- isolated Pb atom on substrate-free 1H-MoS2 single layer with two side-by-side through-thickness S divacancies: RPBE on r2SCAN+rVV10 geometries (remark: not checked against measurements) barrier to pass through the sheet from where it lands 3.95 eV
- α-cristobalite SiO2(101) surface with 4.9 single silanol groups per nm², surface O atom (bonded to H and Si, and to Cu of the adsorbate; level with the adsorbate-free surface's top heavy atom) beside the adsorbed product of the step O-H* + Cu(dmap)2 → O-Cu(dmap)* + Hdmap (dmap = 1-dimethylamino-2-propoxo), adsorbed at an areal density of 0.61/nm²: r2SCAN ΔSCF on r2SCAN+rVV10 geometries (remark: its lab check passed, but had no case like this; the product may have lower forms) core-level O 1s binding energy (from the vacuum level of the adsorbate-free surface, calibrated to one measured line) 538.89 eV, core-level O 1s binding-energy shift (relative to the substrate's own line) 0.92 eV, initial-state part of the O 1s shift (relative to the substrate's own line) 0.86 eV, final-state (screening) part of the O 1s shift (relative to the substrate's own line) 0.06 eV